Simulation summary

formula & symmetry & system & method & remark & result \\
\hline
BaTaP2 & R-3m, no. 166 & - & HSE & - & bulk modulus B0 92 GPa \\
ZrSn2S4Se2 & Cm, no. 8 & +1.6% uniaxial deformation along [010] & HSE06+D3 & - & volume per atom 24.9 Å^3/atom \\
Ga2Bi2S5 & P-3m1, no. 164 & in the Ga2Bi2Se5 lattice & HSE & doubtful & computed band gap 0.34 eV \\
K2VI5Br & I4mm, no. 107 & - & HSE & - & maximum spin magnetic moment on a single atom 1.189 μB \\